Calculated properties

Compound	Space group	Functional	Remark	net magnetic moment μ [μB/atom]
Mg₂CrN₃	Cmc2₁	r2SCAN+rVV10	-	0.2
La₄Pb₃	I-43d	DFT (r2SCAN)	-	0.0
Sc₄HfN₅	Immm	DFT (PBEsol)	-	0.0
Ga₂₄TiSi₅O₄₈	P2/m	r2SCANh	-	0.0
thulium manganite (TmMnO₃)	Pnma	r2SCAN+U	4f moments left out	0.8
Hf₃SiO	Cmcm	r2SCAN+rVV10	-	0.0
La2Pd6As	Fm-3m	DFT (r2SCAN)	-	0.0
Ta₂MoS₆	Cm	optB86b-vdW	-	0.0
MgZnSi₂P₄	I-4	r2SCAN+rVV10	-	0.0
BaSi₂O₂N₂	Pbcn	r2SCAN+rVV10	-	0.0
Cd₄BeSe₅	I-4	DFT (r2SCAN)	-	0.0
VPt₈	I4/mmm	r2SCAN+rVV10	the magnetic order is undecided	0.0
L12 CrNi₃	Pm-3m	DFT (r2SCAN)	-	0.6
rock salt indium nitride	-	r2SCAN+rVV10	-	0.0
YCu₅Si₃	Pnma	DFT (r2SCAN)	-	0.0
PrCuGe	P-6m2	DFT (r2SCAN)	4f moments left out	0.1